DFT results

1. WCuSr2O6 (C2/m, #12): r2SCAN shifted to the HSE06 gap refractive index at 589 nm (nearly perpendicular to the bc plane) 2.03, refractive index at 589 nm (along b) 2.18, refractive index at 589 nm (at 3° from c) 2.20
2. SiSCl (P-1): r2SCAN+rVV10 shifted to the HSE06 gap refractive index at 589 nm (at 39° from c) 1.88, refractive index at 589 nm (at 29° from b) 1.97, refractive index at 589 nm (at 29° from a) 2.08
3. Na2EuCO3F3 (Pbca, #61): r2SCAN shifted to the HSE06 gap refractive index at 589 nm (along a) 1.49, refractive index at 589 nm (along b) 1.67, refractive index at 589 nm (along c) 1.71
4. CrCoTlCl6 (C2, #5): r2SCAN+U+rVV10 shifted to the HSE06 gap refractive index at 589 nm (at 4° from a) 1.97, refractive index at 589 nm (along b) 1.98, refractive index at 589 nm (nearly perpendicular to the ab plane) 1.99
5. LuSI (Pmmn, #59): r2SCAN+rVV10 shifted to the HSE06 gap refractive index at 589 nm (along a) 2.38, refractive index at 589 nm (along b) 2.29, refractive index at 589 nm (along c) 2.26
6. ReKRb2O4 (I-4, #82): r2SCAN shifted to the HSE06 gap refractive index at 589 nm (across c) 1.92, refractive index at 589 nm (along c) 1.82
7. Rb2CuO2Cl4 (I4/mmm, #139): r2SCAN+rVV10 shifted to the HSE06 gap refractive index at 589 nm (across c) 1.70, refractive index at 589 nm (along c) 1.59
8. Ag3In2As3O12 (C2/c, #15): r2SCAN shifted to the HSE06 gap refractive index at 589 nm (nearly perpendicular to the ab plane) 1.94, refractive index at 589 nm (along b) 1.97, refractive index at 589 nm (at 3° from a) 2.00
9. C8H5Mn2NO8 (P-1, #2): r2SCAN+rVV10 shifted to the HSE06 gap refractive index at 589 nm (at 28° from a) 1.62, refractive index at 589 nm (at 11° from c) 1.93, refractive index at 589 nm (nearly perpendicular to the ac plane) 1.95
10. C4H16Cl2CuN4O8 (P-1, #2): r2SCAN+rVV10 shifted to the HSE06 gap refractive index at 589 nm (at 55° from b) 1.57, refractive index at 589 nm (at 33° from a) 1.58, refractive index at 589 nm (at 51° from c) 1.60
11. TiZn2O4 (Imma, #74): r2SCAN shifted to the HSE06 gap refractive index at 589 nm (along a) 2.12, refractive index at 589 nm (along b) 2.20, refractive index at 589 nm (along c) 2.28 [experiment: TiZn2O4 (Fd-3m): refractive index 2.17 (at 589 nm)]
12. PdCu5Cl12 (P-1, #2): r2SCAN+rVV10 shifted to the HSE06 gap refractive index at 589 nm (at 55° from b) 1.93, refractive index at 589 nm (nearly perpendicular to the ab plane) 2.13, refractive index at 589 nm (at 35° from b) 2.46
13. GaFe2YSr2O7 (Cc, #9): r2SCAN+U shifted to the HSE06 gap refractive index at 589 nm (along b) 2.01, refractive index at 589 nm (at 23° from c) 2.01, refractive index at 589 nm (at 11° from a) 2.04
14. C14H15BrN2O (P2_1, #4): r2SCAN+rVV10 shifted to the HSE06 gap refractive index at 589 nm (at 42° from c) 1.66, refractive index at 589 nm (along b) 1.78, refractive index at 589 nm (at 33° from a) 1.80
15. Tb4Si2O7S3 (I41/amd): r2SCAN shifted to the HSE06 gap refractive index at 589 nm (across c) 2.23, refractive index at 589 nm (along c) 2.24
16. Tl2Rb3I5 (C2/m, #12): r2SCAN shifted to the HSE06 gap+SOC refractive index at 589 nm (nearly perpendicular to the ab plane) 2.04, refractive index at 589 nm (at 5° from a) 2.07, refractive index at 589 nm (along b) 2.09
17. HfKON (Pca2_1, #29): r2SCAN shifted to the HSE06 gap refractive index at 589 nm (along a) 1.96, refractive index at 589 nm (along b) 1.94, refractive index at 589 nm (along c) 1.99
18. In2Cu2O5 (P2/c, #13): r2SCAN shifted to the HSE06 gap refractive index at 589 nm (along b) 2.13, refractive index at 589 nm (at 11° from a) 2.29, refractive index at 589 nm (at 12° from c) 2.29
19. CrZn2MgN4 (Pmn2_1, #31): r2SCAN shifted to the HSE06 gap refractive index at 589 nm (along a) 2.96, refractive index at 589 nm (along b) 3.15, refractive index at 589 nm (along c) 3.16
20. Rb4CsI5 (R-3m, #166): r2SCAN+rVV10 shifted to the HSE06 gap refractive index at 589 nm (across c) 1.73, refractive index at 589 nm (along c) 1.74
21. Ir2Sr3H12 (P-3m1, #164): r2SCAN shifted to the HSE06 gap refractive index at 589 nm (across c) 2.03, refractive index at 589 nm (along c) 2.04
22. PbTe (Cmcm, #63): r2SCAN shifted to the HSE06 gap+SOC refractive index at 589 nm (along a) 4.75, refractive index at 589 nm (along b) 4.60, refractive index at 589 nm (along c) 5.03 [experiment: PbTe (Fm-3m): refractive index 5.48 (at 18520 nm)]
23. TiK2PoS2 (Cmcm, #63): r2SCAN+rVV10 shifted to the HSE06 gap refractive index at 589 nm (along a) 2.60, refractive index at 589 nm (along b) 4.52, refractive index at 589 nm (along c) 3.02
24. CdHg2MgSe4 (I-42m, #121): r2SCAN+rVV10 shifted to the HSE06 gap refractive index at 589 nm (across c) 2.85, refractive index at 589 nm (along c) 2.84